{"formula": "monoclinic Co2IrRu", "sg": "C2/m", "case": "uniaxial strain ∥ [010]: +1.6%, transverse dimensions constant", "xc": "PET-OMat-S (machine-learned potential)", "strain-induced change in total energy [meV per atom]": 4.293, "uniaxial stress (+ tensile, − compressive) [GPa]": 6.595}
{"formula": "hexagonal trititanium aluminide", "sg": "P63/mmc", "case": "-0.75% equibiaxial strain in (0001)", "xc": "DFT-r2SCAN", "strain-induced change in total energy [meV per atom]": 1.823, "⟨σ_∥⟩ (tension positive) [GPa]": -1.804}
{"formula": "rhombohedral indium gallium zinc oxide", "sg": "R3m", "case": "+0.8% equibiaxial strain in (0001)", "xc": "PET-OMat-S+D3(BJ) (machine-learned potential)", "strain-induced change in total energy [meV per atom]": 1.155, "⟨σ_∥⟩ (tension positive) [GPa]": 1.938}
{"formula": "orthorhombic ordered PbS0.25Se0.25Te0.5", "sg": "Pmm2", "case": "-1.6% equibiaxial strain in (010)", "xc": "GFN1-xTB (tight binding)", "strain-induced change in total energy [meV per atom]": 12.65, "⟨σ_∥⟩ (tension positive) [GPa]": -4.828}
{"formula": "monoclinic SnCdPbTe3", "sg": "Cm", "case": "+4.5% strain applied along the [100] axis", "xc": "DFT-PBEsol", "strain-induced change in total energy [meV per atom]": 11.03, "uniaxial stress (+ tensile, − compressive) [GPa]": 1.954}
{"formula": "Mo", "sg": "Im-3m", "case": "+0.8% biaxial strain in the (001) plane", "xc": "MEAM (force field)", "strain-induced change in total energy [meV per atom]": 3.209, "⟨σ_∥⟩ (tension positive) [GPa]": 4.065}
{"formula": "Sn3Si", "sg": "P-4m2", "case": "+0.8% uniaxial strain along [110]", "xc": "DFT-r2SCAN", "strain-induced change in total energy [meV per atom]": 0.313, "uniaxial stress (+ tensile, − compressive) [GPa]": 0.461}
{"formula": "monoclinic BiSrO3", "case": "+1.5% equibiaxial strain in (001)", "xc": "DFT-r2SCAN", "strain-induced change in total energy [meV per atom]": 4.739, "⟨σ_∥⟩ (tension positive) [GPa]": 3.447}
{"formula": "rutile TiO2", "sg": "P42/mnm", "case": "+3% uniaxial strain along [110]", "xc": "MACE-MPA-0 (machine-learned potential)", "strain-induced change in total energy [meV per atom]": 10.21, "uniaxial stress (+ tensile, − compressive) [GPa]": 9.816}
{"formula": "cubic CoFe15", "sg": "Pm-3m", "case": "+2% strain applied along the [001] axis", "xc": "MEAM (force field)", "strain-induced change in total energy [meV per atom]": 1.722, "uniaxial stress (+ tensile, − compressive) [GPa]": 2.287}
{"formula": "Co3Te4", "sg": "Fd-3m", "case": "+3% biaxial strain in the (001) plane, other dimensions held", "xc": "SevenNet-l3i5 (machine-learned potential)", "strain-induced change in total energy [meV per atom]": 25.26, "⟨σ_∥⟩ (tension positive) [GPa]": 5.997}
{"formula": "orthorhombic MoW2O9", "sg": "Cmmm", "case": "+3% equibiaxial strain in (100)", "xc": "DFT-PBEsol", "strain-induced change in total energy [meV per atom]": 37.30, "⟨σ_∥⟩ (tension positive) [GPa]": 12.93}